{"compound": "MgY2HfO6", "space_group": "R3", "system": "neutral point defect Va_Mg, 40-atom supercell", "method": "r2SCAN meta-GGA", "average outward breathing displacement of the defect's nearest neighbours [Å]": 0.162, "largest host-atom relaxation distance [Å]": 0.363}
{"compound": "ordered WSe1.5Te0.5", "space_group": "P3m1", "system": "neutral point defect Va_Se (site 3 of 6), 36-atom supercell", "method": "r²SCAN+rVV10", "average outward breathing displacement of the defect's nearest neighbours [Å]": -0.068, "largest host-atom relaxation distance [Å]": 0.071}
{"compound": "La9In3C2", "space_group": "P-3m1", "system": "neutral point defect Va_La (14-fold site), 28-atom supercell", "method": "r2SCAN meta-GGA", "average outward breathing displacement of the defect's nearest neighbours [Å]": 0.137, "largest host-atom relaxation distance [Å]": 0.394}
{"compound": "ordered Hf0.25Zr0.5Ti0.25N", "space_group": "P3m1", "system": "neutral point defect Hf_Ti, 32-atom supercell", "method": "r2SCAN meta-GGA", "average outward breathing displacement of the defect's nearest neighbours [Å]": 0.031, "largest host-atom relaxation distance [Å]": 0.031}
{"compound": "ordered In0.375Ga0.25Al0.375As", "space_group": "Cm", "system": "neutral point defect Va_In (site 2 of 3), 48-atom supercell", "method": "r2SCAN meta-GGA", "average outward breathing displacement of the defect's nearest neighbours [Å]": -0.364, "largest host-atom relaxation distance [Å]": 0.422}
{"compound": "TaNb5As2P4", "space_group": "P1", "system": "neutral point defect P_Ta, 48-atom supercell", "method": "r2SCAN meta-GGA", "average outward breathing displacement of the defect's nearest neighbours [Å]": 0.015, "largest host-atom relaxation distance [Å]": 0.046}
{"compound": "La3RhIn3Sn2", "space_group": "P31m", "system": "neutral point defect Va_Sn, 27-atom supercell", "method": "r2SCAN meta-GGA", "average outward breathing displacement of the defect's nearest neighbours [Å]": -0.060, "largest host-atom relaxation distance [Å]": 0.095}
{"compound": "GaAl5Sb6", "space_group": "Pmm2", "system": "neutral point defect Al_Ga, 48-atom supercell", "method": "r2SCAN meta-GGA", "average outward breathing displacement of the defect's nearest neighbours [Å]": 0.010, "largest host-atom relaxation distance [Å]": 0.010}
{"compound": "LuLaO2", "space_group": "R-3m", "system": "neutral point defect Va_O, 28-atom supercell", "method": "r2SCAN meta-GGA", "average outward breathing displacement of the defect's nearest neighbours [Å]": 0.044, "largest host-atom relaxation distance [Å]": 0.044}
{"compound": "Mg6CuGaO8", "space_group": "P4/mmm", "system": "neutral point defect Cu_Mg (site 1 of 3), 32-atom supercell", "method": "r2SCAN meta-GGA", "average outward breathing displacement of the defect's nearest neighbours [Å]": 0.086, "largest host-atom relaxation distance [Å]": 0.129}
{"compound": "ordered MoS1.75Te0.25", "space_group": "Cm", "system": "neutral point defect Va_S (site 4 of 7), 24-atom supercell", "method": "r²SCAN+D3(BJ)", "average outward breathing displacement of the defect's nearest neighbours [Å]": -0.026, "largest host-atom relaxation distance [Å]": 0.039}
{"compound": "ScBi3O6", "space_group": "P2_1/c", "system": "neutral point defect Va_Bi (6-fold site), 40-atom supercell", "method": "r2SCAN meta-GGA", "average outward breathing displacement of the defect's nearest neighbours [Å]": 0.234, "largest host-atom relaxation distance [Å]": 1.145}